First-principles data

Q: What does r2SCAN meta-GGA give for the ZrPdIn2(001) surface (space group Cmcm, no. 63) (10.4-Å-thick slab)?
A: The N(E) within ~0.2 eV of E_F is 0.590 states/eV per atom.

Q: What does MACE-MPA-0+D3(BJ) (machine-learned potential) give for Mg2Zn3Se2Te3 (space group R3m)?
A: The lowest zone-centre optic mode frequency (negative when imaginary) is 27.50 cm⁻¹.

Task: estimate the DFT-LDA result for a nitrogen-for-oxygen substitution in ReOCl4 (space group I4, no. 79) (site fraction 1/5) (remark: doubtful: the moment doesn't fit the electron count, so bands are partly filled on this k-mesh).
Answer: total magnetic moment per cell 3.769 μB and largest local spin magnetic moment μ_spin 0.574 μB

Q: What does PET-MAD-S 1.6+D3(BJ) (machine-learned potential) give for SbSe2 (space group C2/m, no. 12)?
A: The volume per atom is 27.6 Å³ per atom.